Calculated properties

Crystal & System & Theory & Remark & log10(R_Mo(110)/R_TiO$_{2}$) for uptake at 250 °C & log10(R_Mo(110)/R_TiO$_{2}$) for uptake at 400 °C & log10(R_Mo(110)/R_TiO$_{2}$) for uptake at 550 °C \\
\hline
clean (110) surface of molybdenum in comparison with amorphous TiO$_{2}$ bearing 4.1 OH per square nanometer & initial uptake of MoO2Cl2 after the inhibitor pyridine (100 Pa; a full layer wherever it stays), 10 Pa precursor partial pressure & transition-state theory on optB88-vdW//r2SCAN+rVV10 (no better than guessing on published processes) & r2SCAN+rVV10 missed its lab check on sticking probabilities; first steps on ideal surfaces, not a film's selectivity; one patch of a glass that a learned potential made; this approach missed its lab check on selectivity; uptake on Mo(110) is rough; uptake on TiO2 may be too high & -3.1 & -3.5 & -3.4 \\